{"compound": "monoclinic ZrO2", "space_group": "P21/c", "system": "interstitial C, charge +1, spin 1/2, about C1 symmetry, nucleus: Zr with 7 O at 2.07 to 2.37 Å and 1 C at 2.34 Å, 2.34 Å from the atom with the most spin", "method": "DD-PBE0 on HSE06 geometries", "remark": "this charge is never the stable one; the isotropic part lacks core polarization", "Zr-91 spin-dipolar hyperfine constant A_dip (A∥ = A_iso + 2A_dip) [MHz]": -0.61}